First-principles data

[transition-state theory on CCSD(T)//PBE0-D3(BJ)] the gas-phase reaction SiH3(NHiPr) → SiH4 + HN=CMe2 (remark: not checked against measurements): log10 of the high-pressure rate constant in s⁻¹ (200 °C) = -21.6, log10 of the high-pressure rate constant in s⁻¹ (300 °C) = -15.5, log10 of the high-pressure rate constant in s⁻¹ (400 °C) = -11.3